Task: estimate the r²SCAN result for TaNb2W4Al in P4/mmm (+2.4% biaxial strain in the (110) plane).
Answer: atomic volume 17.0 Å^3/atom

Q: What does PBEsol give for Al3PAs2 in No. 44 (under uniaxial strain of -1.5% in the [010] direction)?
A: The longest P–X distance (X = first-shell neighbor) is 2.389 Å and the average strain perpendicular to the loading direction is 0.387 %.